According to r2SCAN+rVV10, an interstitial O atom close to the interface of amorphous HfO$_{2}$ with single-layer MoS$_{2}$ (0.1 Å into the monolayer MoS2 from interface 2, bonded to 3 Hf at charge +2, bonded to 3 Hf at charge -2) (remark: one site in one model; one charge is only metastable; includes a wider rearrangement of the stack; the defect moves or rebonds away from this site; its depth differs with its charge; the same calculation in HSE06 missed its lab check) has a 0/-1 transition energy above the valence-band top of single-layer MoS$_{2}$ of 2.19 eV.